Simulation summary

We ran HSE06 hybrid DFT on TiCaK$_{2}$S$_{4}$ (P2/m) and found that its calculated smallest direct gap is 1.382 eV.
We ran DFT (PBEsol) on LiICl$_{2}$ (P6$_{3}$/mmc) and found that its energy of formation is -1.05 eV per atom.
When PbGe5Si2 (P3m1) is calculated with SCAN (remark: doubtful: it includes the strain energy of another functional's geometry), the energy of formation is 0.12 eV per atom.
As measured, unstrained ZnS (phase not stated) has a density of 4.08 g/cm³ (CVD). We ran r2SCAN meta-GGA on 15R-ZnS (biaxially strained by +4.5% in the (0001) plane) and found that its density is 3.882 g/cm³, its mean distance to the nearest neighbour is 2.347 Å, its shortest distance from S to its first shell of neighbours is 2.344 Å, its longest distance from S to its first shell of neighbours is 2.400 Å and its strain normal to the (0001) plane is -2.546 %.